DFT results

Cu3MgGe4O12 in Pmma, double counting: following, bands: r2scan, kelvin: 600 by r2SCAN+DMFT at 600 K -> relative DMFT spectral weight of the magnetic ions at the poorer gap edge (taken as 0 for no gap or a gap set by a wide band) 43 %